crystal; space group; system; method; result
PdIn₆; P4/mmm; -; r²SCAN; "lattice constant a 4.532 Å; lattice constant c 8.362 Å"
Si₅C; Cmc2₁; O at the C position (OC), 1/6 substitution; r²SCAN; "lattice constant a 3.507 Å; lattice constant b 9.851 Å; lattice constant c 12.51 Å; mean distance from the doped site to its 4 nearest neighbours 2.409 Å; change in volume per atom 1.007 %"
ScAl₂N₃; Cm; Mg at the Sc position (MgSc) (site 2 of 2), 1/6 substitution; GGA-PBEsol; "lattice constant a 11.65 Å; lattice constant b 3.224 Å; lattice constant c 7.604 Å; mean distance from the doped site to its 4 nearest neighbours 2.036 Å; change in volume per atom -0.430 %"
La₃RuIn; P6₃/mmc; -; r²SCAN; "lattice constant a 7.629 Å; lattice constant c 5.978 Å; density 6.971 g/cm³; mean distance to the nearest neighbour 2.966 Å; shortest distance between two atoms 2.803 Å"
LiP; P2₁/c; Sn at the P position (SnP) (4-fold site), 1/32 substitution; r²SCAN; "lattice constant a 5.631 Å; lattice constant b 4.975 Å; lattice constant c 10.27 Å; mean distance from the doped site to its 2 nearest neighbours 2.550 Å; change in volume per atom 1.726 %"
CoSeBr; C2/m; -; r2SCAN+rVV10; "lattice constant a 13.17 Å; lattice constant b 3.434 Å; lattice constant c 6.152 Å; density 5.833 g/cm³; mean distance to the nearest neighbour 2.371 Å; β of the conventional cell 116.9 °"
In₅Al₂PAs₆; Imm2; -; r²SCAN; "lattice constant a 4.206 Å; lattice constant b 4.206 Å; lattice constant c 41.76 Å"
AgSn4; Ccce; -; r²SCAN; "lattice constant a 6.469 Å; lattice constant b 12.28 Å; lattice constant c 6.484 Å; density 7.515 g/cm³; mean distance to the nearest neighbour 2.909 Å; mean distance from Ag to its 8 nearest neighbours 2.910 Å"
NbWPtAl₅; Pmm2; -; r²SCAN; "lattice constant a 3.715 Å; lattice constant b 3.777 Å; lattice constant c 8.703 Å; density 8.249 g/cm³; mean distance to the nearest neighbour 2.657 Å; mean distance from W to its 12 nearest neighbours 2.782 Å"
Nb₁₄VSn; P4/mmm; Zr at the Nb position (Zr_Nb) (site 3 of 5), 1/28 substitution; r²SCAN; "lattice constant a 6.623 Å; lattice constant c 6.608 Å; mean distance from the doped site to its 8 nearest neighbours 2.943 Å; change in volume per atom 0.730 %"
NbFe₂In; Fm3̄m; -; GGA-PBEsol; lattice constant a 6.053 Å
Sc₄Rh₂NiGa; R3̄m; -; r²SCAN; "lattice constant a 4.568 Å; lattice constant c 22.49 Å"
Ti₂Pt₂SSe₇; P3m1; Sb at the Se position (SbSe) (site 6 of 7), 1/21 substitution; r2SCAN+D3(BJ); "lattice constant a 3.634 Å; lattice constant c 22.46 Å; mean distance from the doped site to its 3 nearest neighbours 2.793 Å; change in volume per atom -0.405 %"
ZnO; -; Cr at the Zn position (CrZn), 1/24 substitution; r²SCAN; "lattice constant a 3.248 Å; lattice constant c 5.196 Å; change in volume per atom 0.491 %"
ZrMo₂B₄; C2/m; -; r²SCAN; "lattice constant a 4.542 Å; lattice constant b 13.93 Å; lattice constant c 3.132 Å"
Pt₂PdIn₄; -; thin film exposing the (101̄1) face, ca. 7 Å thick, in the ordered crystal's own setting; GGA-PBEsol; "lattice constant a 4.192 Å; lattice constant b 19.25 Å; mean distance to the nearest neighbour 2.692 Å; height between the outermost atoms 5.481 Å"
Pt₂AgCuAl₄; Pmm2; Ge at the Al position (GeAl) (site 4 of 4), 1/16 substitution; r²SCAN; "lattice constant a 3.844 Å; lattice constant b 3.900 Å; lattice constant c 7.929 Å; mean distance from the doped site to its 12 nearest neighbours 2.788 Å; change in volume per atom 0.639 %"
SrMg₂F₆; P3̄1m; -; GGA-PBEsol; "lattice constant a 5.236 Å; lattice constant c 5.156 Å; density 3.394 g/cm³; mean distance to the nearest neighbour 2.037 Å; shortest distance between two atoms 1.987 Å"
LaAs5; P21/m; P substituting for As (5-fold site), 1 in 30; r²SCAN; "lattice constant a 4.900 Å; lattice constant b 10.40 Å; lattice constant c 6.013 Å; mean distance from the doped site to its 2 nearest neighbours 2.341 Å; change in volume per atom -0.358 %"
Pt₉AgCu₂; P4/mmm; -; r²SCAN; "lattice constant a 3.901 Å; lattice constant c 11.68 Å"
TiMnRuSi; F4̄3m; Zn at the Si position (ZnSi), 1/8 substitution; GGA-PBEsol; "lattice constant a 5.855 Å; mean distance from the doped site to its 8 nearest neighbours 2.566 Å; change in volume per atom 0.924 %"
Ta₄Pt₅Zn; P4/mmm; Pd at the Pt position (PdPt) (site 1 of 3), 10% Pd substitution; r²SCAN; "lattice constant a 2.818 Å; lattice constant c 19.82 Å; mean distance from the doped site to its 12 nearest neighbours 2.838 Å; change in volume per atom -0.145 %"
Nb₄Co₅Sb₅; I4̄; -; GGA-PBEsol; "lattice constant a 9.218 Å; lattice constant c 5.883 Å"
Y₆C₂PS₃; C2/m; B at the C position (BC), 1/6 substitution; r²SCAN; "lattice constant a 6.630 Å; lattice constant b 11.48 Å; lattice constant c 6.770 Å; mean distance from the doped site to its 6 nearest neighbours 2.603 Å; change in volume per atom 1.035 %"
rhombohedral perovskite LaAlO₃; -; Pb at the Al position (PbAl), 12.5% Pb substitution; r²SCAN; "lattice constant a 5.499 Å; lattice constant c 13.32 Å; mean distance from the doped site to its 6 nearest neighbours 2.205 Å; change in volume per atom 6.574 %"
MgZn2S2Se; Cm; As substituting for S (next to 1 Mg and 3 Zn), 1 in 12; r²SCAN; "lattice constant a 13.15 Å; lattice constant b 3.970 Å; lattice constant c 5.566 Å; mean distance from the doped site to its 4 nearest neighbours 2.477 Å; change in volume per atom 0.993 %"
SrPd2InSi; P4/nmm; Ca substituting for Sr, 25% Ca; r²SCAN; "lattice constant a 4.372 Å; lattice constant c 10.65 Å; mean distance from the doped site to its 17 nearest neighbours 3.380 Å; change in volume per atom -1.343 %"
CaPdZn₂Ge; Imm2; -; r²SCAN; "lattice constant a 4.182 Å; lattice constant b 4.253 Å; lattice constant c 10.47 Å; density 6.238 g/cm³; mean distance to the nearest neighbour 2.635 Å; shortest distance between two atoms 2.468 Å"
Pt₂SSe₃; -; two-dimensional structure; r²SCAN; "lattice constant a 3.661 Å; lattice constant b 12.68 Å; height between the outermost atoms 2.800 Å"
SrAgCrSe₃; P2₁/m; -; r²SCAN; "lattice constant a 7.665 Å; lattice constant b 3.991 Å; lattice constant c 9.319 Å"
BeAg₂SnSe₄; I4̄2m; -; GGA-PBEsol; "lattice constant a 5.545 Å; lattice constant c 12.40 Å; density 5.745 g/cm³; mean distance to the nearest neighbour 2.380 Å; mean distance from Ag to its 4 nearest neighbours 2.594 Å"
GeSi₅C₅Sn; Pm; P at the Sn position (PSn), 1/4 substitution; r²SCAN; "lattice constant a 5.727 Å; lattice constant b 3.244 Å; lattice constant c 7.990 Å; mean distance from the doped site to its 4 nearest neighbours 1.950 Å; change in volume per atom -2.293 %"